Simulation summary

Crystal; Symmetry; Case; Method; Remark; Surface energy σ [J/m^2]
(110)-oriented β-TaNO surface; -; 3.5 Å film; DFT (LDA); doubtful: it includes the strain energy of another functional's geometry; 1.8
(110)-oriented Ba4Mg5Y surface; P4/mmm; 11.6 Å film; optB88-vdW; doubtful: it includes the strain energy of another functional's geometry; 0.7
PdAgZn2; P4/mmm; (110) surface, 8.0 Å film; DFT (r2SCAN); doubtful: it includes the strain energy of another functional's geometry; 1.2
(001)-oriented Ba2NiO4 surface; I4/mmm; 6.4 Å film; DFT (LDA); doubtful: it includes the strain energy of another functional's geometry; 0.4
LiCaCoH6; F-43m; (110) surface, 9.4 Å film; DFT-PBEsol; -; 0.6
(110)-oriented LaGa4Al surface; Cmcm; 8.6 Å film; DFT (LDA); doubtful: it includes the strain energy of another functional's geometry; 0.8
(11-20)-oriented MgScCu2Ga2 surface; P-3m1; 4.2 Å film; r2SCAN+D3(BJ); -; 1.6
Ti2Rh3; I4/mmm; (001) surface, 22.4 Å film; rev-vdW-DF2; doubtful: it includes the strain energy of another functional's geometry; 1.9
(010)-oriented CaSn2Se3 surface; C2/m; 12.7 Å film; PET-OMat-S (machine-learned potential); -; 0.3
(101)-oriented Sr2BiF2 surface; I4/mmm; 3.9 Å film; SOGGA; doubtful: it includes the strain energy of another functional's geometry; 0.6
Cs2SnBr4I2; I4/mmm; (100) surface, 15.9 Å film; GAM; doubtful: it includes the strain energy of another functional's geometry; 0.1
(100)-oriented SrLaNiO4 surface; I4mm; 5.7 Å film; DFT (r2SCAN); -; 1.4
Nb2W6Mo3; C2/m; (100) surface, 14.2 Å film; BEEF-vdW; doubtful: it includes the strain energy of another functional's geometry; 3.5
(10-10)-oriented Y3PtPd2In3 surface; P-62m; 6.6 Å film; DFT (r2SCAN); -; 1.4
(100)-oriented CaMnFeSi2 surface; I-4m2; 7.7 Å film; optB86b-vdW; doubtful: it includes the strain energy of another functional's geometry; 1.9
(110)-oriented ScPtAgIn surface; F-43m; 7.0 Å film; DFT (r2SCAN); -; 1.1